Simulation summary

Task: estimate the HSE06-D3(BJ)//r²SCAN+rVV10 result for H2 adsorbed on methylated amorphous SiO2 (a model of SiOCH), with 2.8 Si-CH3 and 1.4 OH per nm², carrying the product of O-H* + Ru(dmbd)(CO)3 → O-Ru(CO)3(dmbd·H)* (1.45 nm² cell) (remark: not checked against measurements; one patch of a glass that a learned potential made; the slab may have a lower form).
Answer: molecular adsorption energy (negative if bound) -0.08 eV

Task: estimate the optB88-vdW//rev-vdW-DF2 result for CCHCHC(O)CHC* + O* -> CCHC(O)CHCC* + OH* on Mo (110) (remark: not checked against measurements).
Answer: reaction energy (each species adsorbed separately) 1.11 eV